Q: What does r²SCAN give for SnGa4In3Ba2 [No. 115]?
A: The ρλ along the worst axis is 84.7 ×10⁻¹⁶ Ω m².

Q: What does r²SCAN give for LuOs3B2 [P6/mmm]?
A: The ρλ along the worst axis is 14.8 ×10⁻¹⁶ Ω m².

Task: estimate the r²SCAN result for ZnY5S4 [No. 87].
Answer: ρλ along the worst axis 33.7 ×10⁻¹⁶ Ω m²

Task: estimate the r²SCAN result for Ga2Zn2Cu5 [No. 12].
Answer: ρλ along the worst axis 13.1 ×10⁻¹⁶ Ω m²